Calculated properties

## Al₃InP₄ (P-43m), Ba incorporated on the In sublattice (Ba_In), alloy with an ordered atomic arrangement
DD-RSH-CAM results
remark: this charge state isn't settled
distance from the Ba atom to its nearest neighbour, P (charge +2): 2.95 Å
displacement of the Ba atom from the lattice site (charge +2): 0.88 Å

## B3 AlP, Ba incorporated on the Al sublattice (Ba_Al)
DD-RSH-CAM results
distance from the Ba atom to its nearest neighbour, P (charge +3): 3.00 Å
displacement of the Ba atom from the lattice site (charge +3): 0.98 Å
distance from the Ba atom to its nearest neighbour, P (charge +1): 2.88 Å
displacement of the Ba atom from the lattice site (charge +1): 1.08 Å
distance from the Ba atom to its nearest neighbour, P (charge 0): 2.81 Å
displacement of the Ba atom from the lattice site (charge 0): 0.91 Å